Simulation summary

Compound; Symmetry; Case; Method; E_vac − E_F [eV]
YRh2Si2; I4/mmm; (105) surface; DFT (r2SCAN); 3.92